Calculated properties

gaseous HfCl2(OEt), name: dichloro(ethoxo)hafnium / binary-encounter-Bethe (BEB) theory on Hartree-Fock orbitals with an ωB97M-V threshold (remark: not checked against measurements; Hartree-Fock's electronic state may differ from DFT's) / peak total electron-impact ionisation cross-section: 16.7 Å² / energy of the electron-impact ionisation cross-section maximum: 74 eV
subsurface interstitial C under the Pd(100) surface, 1.6 C atoms/nm², most stable site up to 2.15 Å deep / r2SCAN+rVV10 on rescaled rev-vdW-DF2 geometries (remark: the same calculation in rev-vdW-DF2 missed its lab check on pure metals) / ΔE_abs of C vs. gas-phase CH4 − 2 H2 (negative = exothermic): 1.42 eV / relative energy vs. surface C: 0.58 eV
gas-phase ion-pair formation e⁻ + Si(nPr)F3 → SiF3⁻ + nPr⁺ (rearranged) + e⁻ / r2SCAN-D4//ωB97X-D3(BJ) (remark: not checked against measurements) / thermodynamic threshold energy at 0 K: 8.95 eV
product complex of the gas-phase protolysis NiCp2 + HI → NiCpI + CpH, triplet state / PBE0-D3(BJ)//ωB97X-D3(BJ) (remark: not checked against measurements) / 298 K enthalpy referenced to the isolated reactants: -49.6 kJ/mol
CHCHCHCCH adsorbate on NbSi2(10-12), Si-terminated / RPBE//rev-vdW-DF2 (remark: the same calculation in rev-vdW-DF2 missed its lab check) / reaction energy of formation from gaseous CH4 and gaseous H2: 6.54 eV
Sb substituting for Si at the coincidence interface of tetragonal MoSi2(110) with β-Si3N4(0001), area per solute 0.53 nm², supercell with 3:1 surface cells, rotation angle 29.9°, in-plane strains in Si3N4 of 3.1% and 2.8% / r2SCAN (remark: this method missed its lab check; an idealized interface, with no sites tried inside the Si3N4; the fracture surfaces are metastable) / Rice-Wang change in work of separation per solute atom, solute on the MoSi2 fracture surface (negative if embrittling): -0.88 eV / segregation-induced change in W_sep per unit area (solute staying on the MoSi2 fracture surface): -0.27 J/m^2
SiC in P63mc, 4H polytype, in compression along [2-1-10], other stresses relaxed / r2SCAN (remark: not checked against measurements; in r2SCAN an instability sets in before the peak) / first-peak true compressive stress of the perfect crystal: 151.3 GPa / compressive engineering strain at peak stress: 20 % / theoretical strength as a fraction of the modulus of elasticity E: 0.301
gaseous TiCl, name: titanium monochloride / r2SCAN-D4//ωB97X-D3(BJ) (remark: the doublet is spin-contaminated, so the true gap may differ much) / electronic energy of the doublet relative to the quartet: 0.57 eV
GaN(0001) with H background coverage around the reaction site, reaction NH2* + H* → NH3(g) (recombinative desorption) at two neighbouring top atoms (In-NH2 and Ga-H), 0.75 ML H coverage, 1.05 nm² surface cell / transition-state theory on rev-vdW-DF2//r2SCAN+rVV10 (remark: r2SCAN+rVV10 missed its lab check on barriers; the products lie above the transition state; the surface rearranged as it relaxed) / common logarithm of the reaction rate constant over the barrier (s⁻¹) at T = 700 °C: 4.8 / common logarithm of the reaction rate constant over the barrier (s⁻¹) at T = 900 °C: 6.4 / common logarithm of the reaction rate constant over the barrier (s⁻¹) at T = 1100 °C: 7.6
gaseous N2H2⁺, doublet, cation of: diazene / ωB97X-D3(BJ) / r(N–H): 1.044 Å / internuclear separation R(N–N): 1.155 Å
adsorbed HI on NiAl(110) (mixed Al/Ni termination, I precoverage 4.3 nm⁻²), cell cross-section 0.94 nm^2 / optB88-vdW//rev-vdW-DF2 (remark: the same calculation in rev-vdW-DF2 missed its lab check on clean surfaces) / adsorption energy ΔE_ads (exothermic negative): -0.29 eV
reaction (EtCp)* → cyclo[C(CHCH3)CHCHCHCH]* + H* on Al/Co-terminated CoAl(110) / harmonic transition-state theory on RPBE//rev-vdW-DF2 / log10 k_fwd (s⁻¹) at 200 °C: 8.6 / log10 k_fwd (s⁻¹) at 300 °C: 9.2 / log10 k_fwd (s⁻¹) at 400 °C: 9.7 / log10 of the backward rate constant in site⁻¹ s⁻¹ at 300 °C and unit coverages: 6.4